First-principles data

Ni$_{2}$P$_{3}$S (space group Pm) by r2SCAN meta-GGA -> magnetic moment 0.00 μB per atom
Pd₂CuAgH₂ (space group Cmmm, orthorhombic) by r2SCAN meta-GGA -> enthalpy of formation -0.06 eV atom⁻¹
TaFeP (space group Pnma) by r2SCAN meta-GGA -> volume per atom 12.4 Å3/atom
Sb$_{12}$B$_{2}$O$_{21}$ (space group P1) by r2SCAN with independent particles and HSE06's gap, where absorption reaches 1 per μm -> photon energy at α = 1 × 10⁴ cm⁻¹ 3.65 eV
sodium magnesium phosphate (space group P2$_{1}$/c) by r2SCAN+rVV10 -> magnetic moment 0.00 μB per atom
thallium fluoride (space group P4$_{2}$/m) by r2SCAN+rVV10 -> ρ$_{calc}$ 8.92 g/cm³, signed distance to the hull of all other phases (positive above) 30 meV per atom, cohesive energy 3.48 eV atom⁻¹ [measured: TlF (Pbcm): density 8.23 g/cm³ (277 K), cohesive energy 582 kJ/mol (heats of formation)]
Y$_{2}$HgS$_{4}$ (space group Fd-3m) by HSE06 hybrid DFT -> theoretical minimum vertical gap between the valence and conduction bands 1.25 eV
Ti$_{4}$NbC$_{4}$N (space group R-3m) by linear response in PBEsol -> electron-phonon interaction constant λ 0.42
Na$_{2}$PdCuH$_{6}$ (space group Fm-3m) by DFT (PBEsol) -> ρ$_{calc}$ 4.20 g/cm³, Fermi-level density of states 0.12 per eV per atom
Sr$_{2}$HgWO$_{6}$ (space group C2/m) by HSE06 hybrid DFT -> theoretical energy band gap 2.95 eV
Y$_{2}$Ru$_{2}$Te (space group P6$_{3}$/mmc) by r2SCAN meta-GGA (remark: the magnetic order is undecided) -> site magnetic moment (max.) 0.20 μB, saturation magnetization 0.00 T, magnitude of the spin polarisation P at the Fermi energy 0.0 %, FM stabilisation energy against the most favourable competing order -3 meV per magnetic atom
Hf$_{5}$Si$_{3}$ (space group P6$_{3}$/mcm) by r2SCAN meta-GGA -> volume per atom 18.3 Å3/atom
Cu$_{2}$ZnIn (space group Pnma) by r2SCAN meta-GGA -> enthalpy of formation -0.03 eV atom⁻¹
KZnAlN$_{2}$ (space group P3m1) by r2SCAN meta-GGA -> enthalpy of formation -0.60 eV atom⁻¹
MgSb$_{2}$ (space group P-3m1) by r2SCAN meta-GGA -> theoretical energy band gap 0.00 eV
Si4O5(PO4)2 (space group P-1) by r2SCAN meta-GGA (remark: without LO-TO splitting) -> highest-frequency Γ mode without LO–TO splitting 1240 1/cm
Cs2Sn2IBr5 (space group P4/mbm) by r2SCAN+rVV10 -> ρ$_{calc}$ 4.38 g/cm³, cohesive energy 3.04 eV atom⁻¹
BaAg$_{2}$ (space group Imma) by isotropic Eliashberg theory in PBEsol -> superconducting T$_{c}$ within the isotropic approximation to Eliashberg theory 0.0 K
TeI2Br (space group P-421m) by r2SCAN+D4 -> magnetic moment 0.00 μB per atom
strontium hydroxide (space group P-3m1) by r2SCAN+rVV10 -> highest hole effective mass in any crystal direction 2.39 m_e, VB1–VB2 splitting at the VBM 0.88 eV, minimum energy separation to the next conduction band for states near the CBM 3.53 eV, smallest separation ΔE$_{min}$ to the next band for near-edge hole states 0.00 eV, hole effective mass averaged in the layer plane 1.85 m_e
Zr3B4C (space group R-3m) by a learned potential, quasi-harmonic to first order, on a structure that the potential relaxed and DFT didn't -> average linear thermal expansion coefficient at 300 K (machine-learning potential) 5.0 ppm/°C, mean linear thermal expansion coefficient from 300 to 1000 K predicted by a machine-learning potential 6.5 ppm/°C, average Grüneisen parameter at 300 K from a machine-learning potential 1.41, constant-volume temperature derivative of pressure at 300 K from a machine-learned force field 3.62 MPa/K, axial thermal expansivity along a at T = 300 K using a machine-learned force field 4.7 ppm/°C, linear thermal expansivity parallel to b at T = 300 K (machine-learned force field) 4.7 ppm/°C
GeBrF (space group P2$_{1}$2$_{1}$2$_{1}$) by r2SCAN+rVV10 -> enthalpy of formation -1.35 eV atom⁻¹
ScTaC$_{2}$ (space group P4/mmm) by r2SCAN meta-GGA -> theoretical energy band gap 0.00 eV
TbPdP (space group P63/mmc) by PBEsol, quasi-harmonic to first order -> average linear thermal expansion coefficient at 300 K (PBEsol) 9.7 ppm/°C, average α$_{L}$ (PBEsol, 300–1000 K) 10.3 ppm/°C, PBEsol Grüneisen parameter γ at 300 K 1.64, (∂P/∂T)_V at 300 K from PBEsol 3.50 MPa/K
Sc$_{2}$IrPd (space group Fm-3m) by phonons alone in PBEsol, at 300 K -> electron mean free path at 300 K 16.5 nm
TiNb3Hg (space group I4mm) by PBEsol with the coupling to phonons -> γ 27.91 mJ/(mol K²)
CeNF (space group F-43m) by r2SCAN meta-GGA -> ρ$_{calc}$ 6.77 g/cm³, signed distance to the hull of all other phases (positive above) 140 meV per atom, cohesive energy 5.92 eV atom⁻¹
BiCuO$_{3}$ (space group R3c) by r2SCAN meta-GGA -> volume per atom 11.7 Å3/atom
CuTlGa$_{3}$ (space group P4/nmm) by linear response in r2SCAN -> electron-phonon interaction constant λ 0.98
YPd2Al3 (space group P6/mmm) by r2SCAN meta-GGA -> resistivity ρ at 300 K 14.3 μΩ cm
ZrTiSb (space group P4/nmm) by DFT (PBEsol) -> intrinsic (phonon-limited) resistivity along the easy transport direction at 300 K 20.23 μΩ cm, ratio of the largest to the smallest principal resistivity 2.80, ρ(300 K) for 8 nm × 8 nm wire 37.1 μΩ cm
HfTiOs$_{2}$ (space group Fm-3m) by r2SCAN meta-GGA -> ρ(300 K) for 8 nm × 8 nm wire from r2SCAN 40.1 μΩ cm